At the DFT (PBEsol) level, CuAlSTe in Cc (+1% biaxial strain in the (001) plane) shows a volume of 22.2 Å^3/atom.
At the DFT (PBEsol) level, Zn3CdO4 in P-4m2, No. 115 ([001] axis strained uniaxially by -0.5%) shows a volume of 12.7 Å^3/atom.
At the HSE06 hybrid DFT level, NiAuPb2 in P-3m1 shows a volume of 21.7 Å^3/atom.
According to PET-OMAD-S (machine-learned potential), In4CsBr5 in I4/m, No. 87 has a volume of 36.4 Å^3/atom.